Relaxed structures from a DFT study of these cases:
- the reaction Ti(HCOO)3* + F* + HCOOH(g) → Ti(HCOO)4* + HF(g) at a top Ti atom (originally bonded to 4 O and 2 F) on fluorinated anatase TiO2(101), with 10.3 F per nm²
- the reaction Ti(HCOO)4* → Ti vacancy + Ti(HCOO)4(g) at a top Ti atom (originally bonded to 4 O and 2 F) on fluorinated anatase TiO2(101), with 10.3 F per nm²
- the reaction Ti* + 4 F* → Ti vacancy + TiF4(g) at a top Ti atom (originally bonded to 4 O and 2 F) on fluorinated anatase TiO2(101), with 10.3 F per nm²
- the reaction Ti* + 4 F* + 4 HCOOH(g) → Ti vacancy + Ti(HCOO)4(g) + 4 HF(g) at a top Ti atom (originally bonded to 4 O and 2 F) on fluorinated anatase TiO2(101), with 10.3 F per nm²
- a top Ti atom (originally bonded to 4 O and 2 F) carrying 3 HCOO (the surface has 3 F fewer) on fluorinated anatase TiO2(101), with 10.3 F per nm²
- a top Ti atom (originally bonded to 4 O and 2 F) carrying 4 HCOO (the surface has 4 F fewer) on fluorinated anatase TiO2(101), with 10.3 F per nm²

They can include metastable forms and reference structures, such as a clean host or a free molecule. Learned potentials proposed many of the starting structures, and made any amorphous part.

A slab (C4F20H4O92Ti48), relaxed in r2SCAN+rVV10 with the first 42 atoms held:
168
Lattice="11.3252 0 0 0 10.2475 0 0 0 35" pbc="T T F"
F 3.767 3.546 6.002
F 7.538 3.544 6.002
F 11.314 3.545 6
F 1.879 8.669 6.002
F 5.65 8.667 6.001
F 9.429 8.669 6.001
F 3.764 1.224 7.089
F 7.542 1.224 7.09
F 11.317 1.224 7.089
F 1.877 6.347 7.089
F 5.652 6.347 7.089
F 9.429 6.348 7.089
Ti 3.766 3.128 7.697
Ti 7.542 3.128 7.697
Ti 11.317 3.127 7.695
Ti 1.878 8.25 7.697
Ti 5.652 8.25 7.696
Ti 9.428 8.251 7.696
O 1.878 3.411 7.979
O 5.653 3.412 7.981
O 9.428 3.411 7.98
O 3.765 8.535 7.982
O 7.541 8.535 7.98
O 11.316 8.536 7.98
O 3.765 4.921 8.495
O 7.541 4.921 8.493
O 11.316 4.92 8.493
O 1.878 10.044 8.495
O 5.653 10.044 8.493
O 9.428 10.045 8.494
Ti 3.766 0.142 8.724
Ti 7.541 0.141 8.724
Ti 11.317 0.142 8.724
Ti 1.879 5.265 8.725
Ti 5.654 5.265 8.725
Ti 9.43 5.266 8.725
O 3.767 1.957 9.402
O 7.542 1.957 9.403
O 11.316 1.958 9.403
O 1.879 7.081 9.402
O 5.655 7.081 9.403
O 9.43 7.081 9.403
O 1.879 4.926 10.568
O 5.656 4.924 10.57
O 9.428 4.926 10.568
O 3.765 10.047 10.569
O 11.316 10.048 10.566
O 7.539 10.051 10.563
Ti 3.772 1.689 11.263
Ti 7.547 1.681 11.264
Ti 11.309 1.68 11.264
Ti 1.872 6.801 11.266
Ti 5.661 6.8 11.27
Ti 9.424 6.791 11.268
O 1.881 2.027 11.465
O 5.654 2.032 11.462
O 9.43 2.03 11.464
O 7.54 7.149 11.465
O 11.316 7.149 11.464
O 3.765 7.15 11.462
O 3.769 3.504 12.03
O 7.541 3.507 12.039
O 11.318 3.506 12.03
O 1.879 8.627 12.031
O 5.65 8.626 12.028
O 9.429 8.627 12.032
Ti 1.877 3.851 12.213
Ti 5.659 3.865 12.219
Ti 9.431 3.864 12.246
Ti 3.766 8.973 12.196
Ti 7.543 8.987 12.226
Ti 11.31 8.978 12.218
O 3.774 0.582 12.904
O 7.54 0.6 12.893
O 11.319 0.586 12.901
O 1.88 5.716 12.91
O 5.645 5.711 12.912
O 9.429 5.714 12.91
O 1.885 3.552 14.084
O 5.652 3.557 14.106
O 9.436 3.565 14.104
O 3.76 8.666 14.104
O 7.53 8.7 14.081
O 11.323 8.678 14.098
Ti 3.772 0.309 14.756
Ti 7.558 0.309 14.774
Ti 11.302 0.293 14.77
Ti 1.864 5.408 14.773
Ti 5.671 5.404 14.798
Ti 9.414 5.395 14.801
O 1.883 0.637 14.954
O 5.654 0.649 14.976
O 9.436 0.656 14.956
O 3.762 5.771 14.979
O 7.537 5.771 14.96
O 11.316 5.773 14.97
O 0 2.12 15.529
O 3.767 2.115 15.526
O 5.645 7.247 15.536
O 9.426 7.249 15.533
O 7.541 2.129 15.558
O 1.885 7.225 15.603
Ti 1.875 2.446 15.721
Ti 5.662 2.473 15.733
Ti 3.772 7.58 15.69
Ti 11.303 7.588 15.743
Ti 9.441 2.475 15.818
Ti 7.546 7.611 15.756
O 1.86 4.317 16.402
O 0.013 9.478 16.435
O 3.74 9.467 16.432
O 7.576 9.515 16.4
O 5.654 4.356 16.454
O 9.407 4.35 16.452
O 9.482 2.141 17.608
O 1.884 2.159 17.606
O 5.606 2.17 17.615
O 11.254 7.317 17.607
O 7.506 7.374 17.576
O 3.873 7.303 17.685
Ti 1.816 3.996 18.224
Ti 7.549 9.059 18.22
Ti 3.782 9.199 18.225
Ti 5.726 3.946 18.292
Ti 9.302 4.123 18.347
Ti 11.307 9.141 18.261
O 3.759 4.445 18.422
O 5.671 9.515 18.444
O 7.483 4.057 18.482
O 0.017 4.322 18.508
O 9.425 9.49 18.508
O 1.895 9.428 18.551
O 1.838 5.935 18.864
O 7.546 0.832 19.023
O 0.017 0.716 19.055
O 3.765 0.693 19.05
O 9.449 5.803 19.064
Ti 3.608 6.121 19.153
Ti 1.882 1.009 19.31
Ti 5.72 1.007 19.29
Ti 9.418 1.05 19.274
Ti 11.211 6.126 19.288
O 5.583 5.578 19.726
F 5.401 2.845 19.929
F 1.971 2.929 19.903
F 9.513 2.936 19.914
F 11.283 8.05 19.92
O 3.987 7.976 20.11
O 7.421 8.37 20.108
C 8.174 7.784 20.912
F 5.692 0.518 21.006
F 1.923 0.621 21.036
F 9.409 0.607 20.997
F 0.068 5.722 21.004
O 3.06 5.568 21.053
H 9.18 8.173 21.11
C 4.487 8.176 21.276
O 7.339 4.039 21.446
Ti 6.216 5.624 21.377
O 7.821 6.753 21.546
H 4.266 9.137 21.746
O 5.189 7.351 21.887
C 3.495 4.843 21.971
O 4.712 4.698 22.271
H 2.767 4.298 22.582
C 7.594 4.096 22.721
H 8.26 3.33 23.136
O 7.085 4.994 23.398

A slab (C4F20H4O92Ti48), relaxed in r2SCAN+rVV10 with the first 42 atoms held:
168
Lattice="11.3252 0 0 0 10.2475 0 0 0 35" pbc="T T F"
F 3.767 3.546 6.002
F 7.538 3.544 6.002
F 11.314 3.545 6
F 1.879 8.669 6.002
F 5.65 8.667 6.001
F 9.429 8.669 6.001
F 3.764 1.224 7.089
F 7.542 1.224 7.09
F 11.317 1.224 7.089
F 1.877 6.347 7.089
F 5.652 6.347 7.089
F 9.429 6.348 7.089
Ti 3.766 3.128 7.697
Ti 7.542 3.128 7.697
Ti 11.317 3.127 7.695
Ti 1.878 8.25 7.697
Ti 5.652 8.25 7.696
Ti 9.428 8.251 7.696
O 1.878 3.411 7.979
O 5.653 3.412 7.981
O 9.428 3.411 7.98
O 3.765 8.535 7.982
O 7.541 8.535 7.98
O 11.316 8.536 7.98
O 3.765 4.921 8.495
O 7.541 4.921 8.493
O 11.316 4.92 8.493
O 1.878 10.044 8.495
O 5.653 10.044 8.493
O 9.428 10.045 8.494
Ti 3.766 0.142 8.724
Ti 7.541 0.141 8.724
Ti 11.317 0.142 8.724
Ti 1.879 5.265 8.725
Ti 5.654 5.265 8.725
Ti 9.43 5.266 8.725
O 3.767 1.957 9.402
O 7.542 1.957 9.403
O 11.316 1.958 9.403
O 1.879 7.081 9.402
O 5.655 7.081 9.403
O 9.43 7.081 9.403
O 1.878 4.925 10.568
O 5.655 4.924 10.569
O 9.427 4.926 10.566
O 3.766 10.048 10.567
O 11.315 10.048 10.566
O 7.541 10.05 10.565
Ti 3.771 1.69 11.263
Ti 7.543 1.682 11.265
Ti 11.31 1.68 11.264
Ti 1.873 6.801 11.266
Ti 5.662 6.797 11.27
Ti 9.426 6.793 11.268
O 1.88 2.028 11.464
O 5.652 2.031 11.461
O 9.429 2.027 11.464
O 3.766 7.15 11.461
O 11.316 7.149 11.463
O 7.541 7.15 11.467
O 3.767 3.505 12.031
O 7.539 3.507 12.034
O 11.317 3.505 12.03
O 1.879 8.627 12.025
O 5.652 8.626 12.03
O 9.429 8.628 12.035
Ti 1.876 3.854 12.215
Ti 5.657 3.863 12.225
Ti 9.429 3.86 12.24
Ti 3.767 8.972 12.194
Ti 7.543 8.988 12.226
Ti 11.312 8.98 12.22
O 3.771 0.586 12.903
O 7.534 0.601 12.899
O 11.32 0.587 12.903
O 1.88 5.714 12.909
O 5.648 5.707 12.911
O 9.432 5.713 12.907
O 1.881 3.553 14.089
O 5.653 3.552 14.106
O 9.428 3.56 14.097
O 0.004 8.679 14.097
O 3.758 8.67 14.093
O 7.533 8.704 14.09
Ti 3.771 0.315 14.755
Ti 7.551 0.306 14.777
Ti 11.302 0.293 14.773
Ti 1.867 5.406 14.777
Ti 5.672 5.397 14.798
Ti 9.42 5.396 14.792
O 9.43 0.657 14.948
O 1.88 0.633 14.972
O 5.653 0.651 14.982
O 3.764 5.766 14.972
O 7.541 5.767 14.959
O 11.318 5.774 14.964
O 3.765 2.118 15.532
O 11.322 2.119 15.528
O 5.647 7.245 15.524
O 9.428 7.243 15.543
O 7.538 2.129 15.562
O 1.886 7.232 15.577
Ti 1.872 2.453 15.729
Ti 3.771 7.579 15.676
Ti 11.305 7.586 15.741
Ti 5.659 2.475 15.757
Ti 9.434 2.47 15.805
Ti 7.543 7.601 15.751
O 1.864 4.329 16.417
O 9.435 4.344 16.435
O 3.767 9.465 16.415
O 7.574 9.509 16.428
O 11.285 9.475 16.436
O 5.656 4.355 16.451
O 9.47 2.128 17.602
O 1.878 2.167 17.607
O 5.617 2.178 17.631
O 7.489 7.35 17.568
O 11.307 7.313 17.608
O 3.834 7.3 17.652
Ti 1.831 4.005 18.248
Ti 7.548 9.023 18.226
Ti 3.773 9.201 18.212
Ti 5.761 3.997 18.307
Ti 9.335 4.154 18.323
Ti 11.301 9.13 18.261
O 7.511 4.077 18.438
O 3.772 4.433 18.43
O 0.027 4.323 18.522
O 1.879 9.459 18.49
O 5.67 9.474 18.496
O 9.41 9.457 18.565
O 0.005 0.717 19.042
O 3.768 0.702 19.02
O 9.471 5.838 19.001
O 1.855 5.901 18.982
O 7.542 0.774 19.068
Ti 3.655 6.124 19.139
Ti 9.417 1.061 19.248
Ti 1.87 1.01 19.286
Ti 5.71 1.014 19.282
Ti 11.226 6.135 19.312
O 5.636 5.762 19.502
F 1.969 2.913 19.906
F 9.482 2.964 19.891
F 11.307 8.05 19.926
F 5.534 2.892 19.952
O 3.806 8.053 20.046
O 7.42 8.032 20.134
F 5.637 0.524 21
F 1.934 0.576 21.004
F 9.455 0.716 21.003
F 11.305 5.708 21.031
O 3.363 5.504 21.09
Ti 6.471 6.198 21.056
C 4.281 8.359 21.205
O 7.772 4.963 21.258
C 8.014 8.235 21.263
H 8.699 9.079 21.382
H 3.842 9.228 21.704
O 5.178 7.718 21.759
H 9.373 3.954 21.999
C 4.03 5.023 22.029
O 5.277 5.157 22.197
O 7.771 7.441 22.185
C 8.468 4.477 22.329
H 3.5 4.436 22.788
O 8.105 4.615 23.455

A slab (C4F20H4O92Ti48), relaxed in r2SCAN+rVV10 with the first 42 atoms held:
168
Lattice="11.3252 0 0 0 10.2475 0 0 0 35" pbc="T T F"
F 3.767 3.546 6.002
F 7.538 3.544 6.002
F 11.314 3.545 6
F 1.879 8.669 6.002
F 5.65 8.667 6.001
F 9.429 8.669 6.001
F 3.764 1.224 7.089
F 7.542 1.224 7.09
F 11.317 1.224 7.089
F 1.877 6.347 7.089
F 5.652 6.347 7.089
F 9.429 6.348 7.089
Ti 3.766 3.128 7.697
Ti 7.542 3.128 7.697
Ti 11.317 3.127 7.695
Ti 1.878 8.25 7.697
Ti 5.652 8.25 7.696
Ti 9.428 8.251 7.696
O 1.878 3.411 7.979
O 5.653 3.412 7.981
O 9.428 3.411 7.98
O 3.765 8.535 7.982
O 7.541 8.535 7.98
O 11.316 8.536 7.98
O 3.765 4.921 8.495
O 7.541 4.921 8.493
O 11.316 4.92 8.493
O 1.878 10.044 8.495
O 5.653 10.044 8.493
O 9.428 10.045 8.494
Ti 3.766 0.142 8.724
Ti 7.541 0.141 8.724
Ti 11.317 0.142 8.724
Ti 1.879 5.265 8.725
Ti 5.654 5.265 8.725
Ti 9.43 5.266 8.725
O 3.767 1.957 9.402
O 7.542 1.957 9.403
O 11.316 1.958 9.403
O 1.879 7.081 9.402
O 5.655 7.081 9.403
O 9.43 7.081 9.403
O 1.878 4.925 10.568
O 5.656 4.924 10.568
O 9.428 4.926 10.567
O 3.765 10.047 10.568
O 11.316 10.048 10.567
O 7.539 10.05 10.564
Ti 3.77 1.688 11.263
Ti 7.546 1.68 11.266
Ti 11.309 1.679 11.264
Ti 1.872 6.801 11.266
Ti 5.662 6.8 11.27
Ti 9.425 6.793 11.268
O 1.88 2.027 11.465
O 5.653 2.03 11.462
O 9.431 2.029 11.464
O 11.315 7.149 11.463
O 3.765 7.15 11.461
O 7.54 7.15 11.465
O 3.768 3.504 12.029
O 7.541 3.507 12.035
O 11.317 3.505 12.031
O 1.879 8.626 12.029
O 5.65 8.627 12.03
O 9.429 8.628 12.033
Ti 1.876 3.853 12.214
Ti 5.659 3.863 12.217
Ti 9.43 3.864 12.242
Ti 3.766 8.972 12.196
Ti 7.544 8.989 12.227
Ti 11.311 8.979 12.221
O 3.771 0.583 12.904
O 7.541 0.6 12.897
O 11.319 0.585 12.903
O 1.878 5.716 12.909
O 5.645 5.709 12.909
O 9.43 5.713 12.908
O 1.883 3.554 14.087
O 5.655 3.555 14.102
O 9.431 3.563 14.102
O -0.001 8.677 14.099
O 3.757 8.667 14.101
O 7.532 8.701 14.084
Ti 3.769 0.31 14.757
Ti 7.557 0.305 14.781
Ti 11.303 0.29 14.773
Ti 1.864 5.407 14.775
Ti 5.671 5.404 14.793
Ti 9.416 5.397 14.799
O 1.881 0.634 14.964
O 5.652 0.651 14.973
O 9.435 0.654 14.961
O 3.761 5.771 14.972
O 7.538 5.77 14.958
O 11.316 5.774 14.967
O 0 2.121 15.524
O 3.763 2.117 15.524
O 5.645 7.245 15.533
O 9.426 7.248 15.538
O 7.541 2.128 15.563
O 1.884 7.227 15.597
Ti 1.873 2.451 15.725
Ti 5.66 2.471 15.732
Ti 3.769 7.579 15.685
Ti 11.303 7.585 15.748
Ti 9.44 2.477 15.809
Ti 7.544 7.609 15.755
O 1.859 4.323 16.411
O 5.647 4.357 16.443
O 9.419 4.353 16.446
O 0.003 9.473 16.437
O 3.754 9.466 16.428
O 7.567 9.51 16.41
O 9.492 2.145 17.605
O 1.878 2.163 17.609
O 5.597 2.172 17.612
O 11.269 7.31 17.615
O 7.507 7.362 17.574
O 3.851 7.297 17.671
Ti 1.815 3.998 18.237
Ti 7.55 9.039 18.231
Ti 3.779 9.198 18.224
Ti 5.734 3.963 18.281
Ti 9.31 4.133 18.339
Ti 11.307 9.134 18.263
O 7.492 4.055 18.441
O 3.757 4.439 18.424
O 0.016 4.335 18.511
O 1.89 9.434 18.536
O 5.673 9.491 18.474
O 9.425 9.492 18.501
O 1.842 5.922 18.941
O 3.768 0.696 19.036
O 7.544 0.825 19.012
O 0.015 0.714 19.062
O 9.441 5.802 19.087
Ti 3.619 6.12 19.147
Ti 9.417 1.052 19.249
Ti 1.878 1.007 19.308
Ti 5.719 1.013 19.279
Ti 11.202 6.13 19.317
O 5.619 5.658 19.596
F 1.96 2.92 19.906
F 5.462 2.868 19.933
F 9.493 2.945 19.908
F 11.262 8.053 19.929
O 3.912 8.005 20.084
O 7.48 8.31 20.114
F 5.69 0.531 20.998
F 1.939 0.599 21.028
F 9.395 0.643 20.989
F 0.056 5.719 21.029
O 3.221 5.509 21.092
C 8.157 7.973 21.114
Ti 6.332 5.801 21.215
C 4.435 8.249 21.234
O 7.448 4.37 21.398
H 9.028 8.562 21.418
H 4.137 9.181 21.722
O 7.849 6.962 21.802
O 5.234 7.492 21.802
C 3.75 4.949 22.068
H 8.716 3.041 22.261
O 4.994 4.915 22.321
C 8.052 3.881 22.505
H 3.099 4.441 22.789
O 7.86 4.326 23.599

A slab (C4F20H4O92Ti48), relaxed in r2SCAN+rVV10 with the first 42 atoms held:
168
Lattice="11.3252 0 0 0 10.2475 0 0 0 35" pbc="T T F"
F 3.767 3.546 6.002
F 7.538 3.544 6.002
F 11.314 3.545 6
F 1.879 8.669 6.002
F 5.65 8.667 6.001
F 9.429 8.669 6.001
F 3.764 1.224 7.089
F 7.542 1.224 7.09
F 11.317 1.224 7.089
F 1.877 6.347 7.089
F 5.652 6.347 7.089
F 9.429 6.348 7.089
Ti 3.766 3.128 7.697
Ti 7.542 3.128 7.697
Ti 11.317 3.127 7.695
Ti 1.878 8.25 7.697
Ti 5.652 8.25 7.696
Ti 9.428 8.251 7.696
O 1.878 3.411 7.979
O 5.653 3.412 7.981
O 9.428 3.411 7.98
O 3.765 8.535 7.982
O 7.541 8.535 7.98
O 11.316 8.536 7.98
O 3.765 4.921 8.495
O 7.541 4.921 8.493
O 11.316 4.92 8.493
O 1.878 10.044 8.495
O 5.653 10.044 8.493
O 9.428 10.045 8.494
Ti 3.766 0.142 8.724
Ti 7.541 0.141 8.724
Ti 11.317 0.142 8.724
Ti 1.879 5.265 8.725
Ti 5.654 5.265 8.725
Ti 9.43 5.266 8.725
O 3.767 1.957 9.402
O 7.542 1.957 9.403
O 11.316 1.958 9.403
O 1.879 7.081 9.402
O 5.655 7.081 9.403
O 9.43 7.081 9.403
O 1.88 4.924 10.569
O 5.655 4.922 10.567
O 9.43 4.925 10.566
O 3.764 10.049 10.569
O 11.316 10.05 10.569
O 7.539 10.052 10.566
Ti 3.769 1.682 11.266
Ti 7.544 1.68 11.266
Ti 11.315 1.68 11.264
Ti 1.875 6.801 11.266
Ti 5.659 6.804 11.269
Ti 9.424 6.797 11.262
O 1.881 2.027 11.466
O 5.653 2.028 11.46
O 9.432 2.03 11.462
O 3.764 7.152 11.461
O 7.54 7.152 11.466
O 11.315 7.152 11.465
O 3.768 3.502 12.038
O 7.542 3.507 12.032
O 11.319 3.505 12.035
O 1.877 8.628 12.029
O 5.651 8.628 12.029
O 9.429 8.629 12.032
Ti 1.879 3.856 12.221
Ti 5.658 3.862 12.212
Ti 9.431 3.853 12.239
Ti 3.765 8.977 12.205
Ti 7.543 8.991 12.227
Ti 11.311 8.978 12.219
O 3.771 0.584 12.911
O 7.548 0.604 12.903
O 11.316 0.593 12.907
O 1.877 5.714 12.906
O 5.644 5.707 12.902
O 9.427 5.712 12.899
O 5.669 3.55 14.097
O 1.877 3.559 14.1
O 9.432 3.557 14.106
O 3.755 8.668 14.094
O 7.535 8.705 14.084
O 11.321 8.686 14.099
Ti 3.767 0.295 14.774
Ti 7.556 0.311 14.788
Ti 11.31 0.301 14.772
Ti 1.868 5.41 14.776
Ti 5.661 5.408 14.787
Ti 9.416 5.421 14.771
O 1.88 0.649 14.971
O 5.655 0.654 14.981
O 9.438 0.677 14.98
O 3.757 5.772 14.95
O 7.536 5.767 14.957
O 11.318 5.786 14.951
O 3.764 2.116 15.532
O 5.645 7.248 15.51
O 9.427 7.249 15.543
O 7.545 2.132 15.595
O 11.323 2.126 15.562
O 1.884 7.233 15.585
Ti 1.882 2.466 15.748
Ti 5.655 2.483 15.726
Ti 3.769 7.578 15.701
Ti 7.538 7.607 15.745
Ti 11.309 7.588 15.74
Ti 9.446 2.49 15.815
O 1.862 4.348 16.433
O 5.586 4.36 16.431
O 9.438 4.383 16.417
O 3.748 9.438 16.424
O 0.005 9.477 16.428
O 7.586 9.503 16.404
O 1.897 2.193 17.622
O 5.589 2.201 17.62
O 11.312 7.317 17.612
O 7.474 7.354 17.566
O 9.486 2.241 17.674
O 3.865 7.256 17.651
Ti 7.535 9.025 18.226
Ti 0.018 9.136 18.25
Ti 1.818 4.041 18.267
Ti 5.685 3.973 18.276
Ti 9.264 4.253 18.275
Ti 3.79 9.179 18.257
O 7.447 4.231 18.353
O 5.676 9.506 18.421
O 3.771 4.481 18.5
O 1.896 9.461 18.515
O 9.434 9.48 18.477
O 11.32 4.345 18.559
O 0.018 0.733 19.022
O 3.777 0.711 19.033
O 7.547 0.81 18.984
O 1.854 5.912 18.992
O 9.454 5.901 19.033
Ti 9.424 1.003 19.182
Ti 3.64 6.199 19.233
Ti 1.89 1.03 19.299
Ti 5.715 0.994 19.279
Ti 11.219 6.15 19.335
O 5.543 5.645 19.839
F 1.952 2.942 19.912
F 5.648 2.863 19.93
F 3.873 8.122 19.904
F 11.293 8.076 19.93
O 9.203 3.06 20.042
O 7.449 8.329 20.106
F 9.419 0.635 20.945
F 5.725 0.536 20.991
F 1.885 0.633 21.015
C 8.421 3.31 21.012
O 7.812 4.388 21.112
F 11.289 5.739 21.057
C 8.066 7.924 21.108
O 3.136 6.115 21.216
H 8.994 8.422 21.417
Ti 6.297 5.596 21.453
H 8.296 2.525 21.766
O 7.667 6.959 21.823
C 3.714 6.663 22.178
O 5.227 4.103 22.258
O 4.967 6.781 22.314
H 3.093 7.074 22.983
C 5.805 4.153 23.406
O 6.69 5 23.601
H 5.493 3.434 24.174
